{"formula": "CaZrP2", "sg": "R3m", "case": "(11-20) surface, 5.7 Å film", "xc": "SOGGA", "IP [eV]": 3.94}
{"formula": "HgZn4S2Te3(010) surface", "sg": "Cm, no. 8", "case": "slab thickness = 4.1 Å", "xc": "DFT (PBEsol)", "IP [eV]": 5.56}
{"formula": "yttrium(III) bromide", "case": "sheet", "xc": "r2SCAN meta-GGA", "IP [eV]": 7.93}
{"formula": "dicopper oxide(101) surface", "sg": "P4_32_12, no. 96", "case": "slab thickness = 7.0 Å", "xc": "r2SCAN+D3(BJ)-ATM", "remark": "doubtful: the cells may differ in a second way, such as a distortion that only some of them made, so their differences needn't come from the stated change", "IP [eV]": 5.04, "experiment": "Cu2O (Pn-3m): ionisation energy 5.15 eV (photoemission threshold)"}
{"formula": "Pb2HgS3(001) surface", "sg": "C2/m, no. 12", "case": "slab thickness = 12.0 Å", "xc": "mTASK", "IP [eV]": 4.38}
{"formula": "Sr2RuH6(110) surface", "sg": "Fm-3m, no. 225", "case": "slab thickness = 8.0 Å", "xc": "TPSS", "IP [eV]": 3.87}
{"formula": "BaCaZnP2", "sg": "Cmc21", "case": "(100) surface, 6.3 Å film", "xc": "HSE12s+SOC", "IP [eV]": 3.81}
{"formula": "SiTe", "sg": "Cmc21", "case": "sheet, 3 layers", "xc": "HSE06+D3", "IP [eV]": 4.87}
{"formula": "ordered YAs0.5Sb0.5(11-20) surface", "sg": "P6_3/mmc, no. 194", "case": "slab thickness = 4.2 Å", "xc": "DFT (PBEsol)", "IP [eV]": 4.78}
{"formula": "Cd2CuP2O8(001) surface", "sg": "P-1, no. 2", "case": "slab thickness = 13.0 Å", "xc": "DFT (PBEsol)", "IP [eV]": 6.31}
{"formula": "FePSe", "sg": "P21/c", "case": "(001) surface, 10.6 Å film", "xc": "DFT (PBEsol)", "IP [eV]": 5.13}
{"formula": "Cs5CuBi2(11-20) surface", "sg": "R-3m, no. 166", "case": "slab thickness = 16.1 Å", "xc": "HSE06 hybrid DFT", "IP [eV]": 2.35}
{"formula": "CsK2Br3(010) surface", "sg": "Immm, no. 71", "case": "slab thickness = 3.4 Å", "xc": "r2SCAN meta-GGA", "IP [eV]": 5.99}
{"formula": "Na4SnSe4", "sg": "P-421c", "case": "(001) surface, 10.9 Å film", "xc": "DFT (PBEsol)", "IP [eV]": 5.64}
{"formula": "In5P2AsSb2", "sg": "Imm2", "case": "(100) surface, 8.7 Å film", "xc": "DFT (PBEsol)", "IP [eV]": 4.89}
{"formula": "TaOI2", "sg": "C2/m, no. 12", "case": "sheet, 1L", "xc": "rVV10", "IP [eV]": 5.14}